Computed values

r²SCAN0 run on α-Ag3VO4 finished: computed band gap Eg = 3.26 eV